Task: estimate the DFT (r2SCAN) result for ordered ZnSe₀.₅S₀.₂₅Te₀.₂₅ in Pmm2.
Answer: heat of formation -0.8 eV per atom

Task: estimate the DFT (PBEsol) result for Lu₂Si₃N₄O₃ in P4̄2₁m (remark: doubtful: it includes the strain energy of another functional's geometry).
Answer: heat of formation -2.2 eV per atom

Q: What does DFT (PBE) give for TiTaRuCo in P4mm?
A: The heat of formation is -0.4 eV per atom.

Task: estimate the PET-OMat-S (machine-learned potential) result for ordered Cs₃.₅K₂.₅InAs₃ in Pm.
Answer: heat of formation -0.4 eV per atom

Q: What does DFT-LDA give for AlIn5N6 in P31m (remark: doubtful: it includes the strain energy of another functional's geometry)?
A: The heat of formation is -0.4 eV per atom.

Q: What does PET-MAD-S 1.6 (machine-learned potential) give for strontium hydride in Fm3̄m?
A: The heat of formation is -0.6 eV per atom.
Measurements on SrH2 (Pnma) find a formation enthalpy of -177 kJ/mol.

Task: estimate the DFT (r2SCAN) result for ordered In₀.₈Ga₀.₂Sb₀.₆As₀.₄ in Cm.
Answer: heat of formation -0.3 eV per atom

Task: estimate the DFT (PBE) result for ScTaPd₂Sn₂ in R3m.
Answer: heat of formation -0.6 eV per atom

Q: What does MACE-MPA-0+D3(BJ) (machine-learned potential) give for ordered Mg₀.₅Cd₀.₅Se in R3m?
A: The heat of formation is -0.9 eV per atom.

Task: estimate the DFT (PBEsol) result for cadmium oxide in Fm3̄m.
Answer: heat of formation -1.1 eV per atom
Experiment gives it a formation enthalpy of -258.35 kJ/mol, or -1.3388 eV/atom (single crystal, 298 K).

Q: What does DFT (PBEsol) give for alpha-gallium oxide in R3̄c?
A: The heat of formation is -2.0 eV per atom.
Experimentally, Ga2O3 (β, monoclinic, C2/m) has a formation enthalpy of -1089.1 kJ/mol.

Task: estimate the MACE-MPA-0 (machine-learned potential) result for Li₂Na₅AgO₄ in C2/m.
Answer: heat of formation -1.2 eV per atom